Calculated properties

Formula & System & Functional & Remark & ¹⁷O quadrupole coupling C_Q (eQV_zz/h) [MHz] \\
\hline
amorphous InGaZnO4 & O atom (bonded to 2 Ga and 1 Zn; 2.77 Å from the defect) at an O vacancy holding one H (charge -1; as H on metal; the missing O was bonded to 1 Ga and 2 Zn; nearest metals Zn at 1.9 Å, Ga at 2.0 Å, Zn at 2.1 Å, Ga at 2.6 Å and Zn at 2.9 Å) & LAK on r²SCAN geometries & such values missed their lab check; a learned potential made the glass; metals trap two of the electrons, and in HSE06 such forms are almost never as stable as charge +1; includes a lasting rearrangement of the glass & 4.94 \\